- BaCa$_{4}$Te$_{5}$ (space group C2/m, monoclinic): GGA-PBEsol bulk modulus B 38 GPa
- Li2BaCaP2 (space group P-3m1): GGA-PBEsol bulk modulus B 48 GPa
- Hf$_{2}$TiNbGe$_{2}$ (space group P$\bar{4}$m2, tetragonal): GGA-PBEsol bulk modulus B 155 GPa
- Ir2SnGeTe8 (space group P-1): r²SCAN bulk modulus B 43 GPa